DFT results

Compound & Functional & Remark & Adsorption energy vs. the gas-phase atom in the incorporated or restructured geometry [eV] \\
\hline
a single Mg adatom on Si(111), with one Cl on each top Si atom & r²SCAN+rVV10 & this method missed its lab check on metal adatoms; one such structure, met by chance & -2.614 \\
Ta/Al(110) (single adatom) & r²SCAN+rVV10 & this method missed its lab check on metal adatoms; one such structure, met by chance & -7.746 \\
Co adatom on bare GaN(10-10) & r²SCAN+rVV10 & this method missed its lab check on metal adatoms; functionals disagree on its spin; one such structure, met by chance & -3.401 \\